{"compound": "FeIr", "space_group": "R-3m", "method": "r2SCAN meta-GGA", "rigidity modulus [GPa]": 135, "tensile modulus [GPa]": 344}
{"compound": "Heusler Ni2NbSn", "method": "r2SCAN meta-GGA", "rigidity modulus [GPa]": 49, "tensile modulus [GPa]": 134}
{"compound": "Na2AgSiO4", "space_group": "C2/c", "method": "r2SCAN meta-GGA", "rigidity modulus [GPa]": 29, "tensile modulus [GPa]": 77}
{"compound": "TiTcO4", "space_group": "Pnc2", "method": "r2SCAN meta-GGA", "rigidity modulus [GPa]": 95, "tensile modulus [GPa]": 251}
{"compound": "LiAl(SeO4)2", "space_group": "C2", "method": "r2SCAN meta-GGA", "rigidity modulus [GPa]": 9, "tensile modulus [GPa]": 23}
{"compound": "CoPdSe2", "space_group": "P42/mmc", "method": "GGA-PBEsol", "rigidity modulus [GPa]": 10, "tensile modulus [GPa]": 30}
{"compound": "cubic Laves phase lanthanum dialuminide", "space_group": "Fd-3m", "method": "r2SCAN meta-GGA", "rigidity modulus [GPa]": 48, "tensile modulus [GPa]": 118}
{"compound": "CeFeC2", "space_group": "Cc", "method": "r2SCAN meta-GGA", "rigidity modulus [GPa]": 87, "tensile modulus [GPa]": 216}
{"compound": "Hf2Zr2Mn6InGa", "space_group": "P-3m1", "method": "r2SCAN meta-GGA", "rigidity modulus [GPa]": 68, "tensile modulus [GPa]": 163}
{"compound": "CaCrO3", "space_group": "P4/mbm", "method": "r2SCAN+U", "rigidity modulus [GPa]": 116, "tensile modulus [GPa]": 290}
{"compound": "WIr2Be9", "space_group": "Pmmn", "method": "r2SCAN meta-GGA", "rigidity modulus [GPa]": 133.8, "tensile modulus [GPa]": 324}
{"compound": "AuNO3", "space_group": "Cmcm", "method": "r2SCAN meta-GGA", "rigidity modulus [GPa]": 6, "tensile modulus [GPa]": 16}
{"compound": "Fe4Ti3O12", "space_group": "P1", "method": "r2SCAN+U", "rigidity modulus [GPa]": 52, "tensile modulus [GPa]": 139}
{"compound": "Ti5Co2Pd13", "space_group": "C2/m", "method": "r2SCAN meta-GGA", "rigidity modulus [GPa]": 85, "tensile modulus [GPa]": 222}
{"compound": "RuRhAs2", "space_group": "Pmn21", "method": "GGA-PBEsol", "rigidity modulus [GPa]": 80, "tensile modulus [GPa]": 210}
{"compound": "TaFeB", "space_group": "P-62m", "method": "r2SCAN meta-GGA", "rigidity modulus [GPa]": 186, "tensile modulus [GPa]": 452}
{"compound": "ScMnFe", "space_group": "Cmcm", "method": "r2SCAN meta-GGA", "rigidity modulus [GPa]": 54, "tensile modulus [GPa]": 129}
{"compound": "Ca3Lu2CrFe4C10", "space_group": "Amm2", "method": "GGA-PBEsol", "rigidity modulus [GPa]": 76, "tensile modulus [GPa]": 193}
{"compound": "ZnAlSbSe", "space_group": "Pca21", "method": "r2SCAN+rVV10", "rigidity modulus [GPa]": 30, "tensile modulus [GPa]": 77}
{"compound": "Co3FeF12", "space_group": "P-1", "method": "r2SCAN+U", "rigidity modulus [GPa]": 30, "tensile modulus [GPa]": 71}
{"compound": "KNb2Fe4P4", "space_group": "I4/mmm", "method": "r2SCAN meta-GGA", "rigidity modulus [GPa]": 53, "tensile modulus [GPa]": 134}
{"compound": "Ni2GaAl3O8", "space_group": "C2221", "method": "r2SCAN meta-GGA", "rigidity modulus [GPa]": 111, "tensile modulus [GPa]": 287}
{"compound": "Mn2TeCl2", "space_group": "I-4m2", "method": "r2SCAN+rVV10", "rigidity modulus [GPa]": 9, "tensile modulus [GPa]": 24}
{"compound": "AgMnVSe4", "space_group": "Imma", "method": "r2SCAN+U", "rigidity modulus [GPa]": 15, "tensile modulus [GPa]": 42}